Calculated properties

| compound | space group | system | method | remark | ¹⁴N nuclear quadrupole coupling constant [MHz] | Voronoi spin population of the atom [electrons] |
|---|---|---|---|---|---|---|
| β-Si3N4 | P63/m | Al on Si's site next to a vacancy of N, charge +1, spin 1/2, on the N site with 3 Si at a mean 1.73 Å, about Cs symmetry, nucleus: N with 2 Si at 1.72 Å and 1 Al at 1.77 Å, 3.21 Å from the atom with the most spin | r2SCAN on HSE06 geometries | this charge is never the stable one | -1.53 | 0.021 |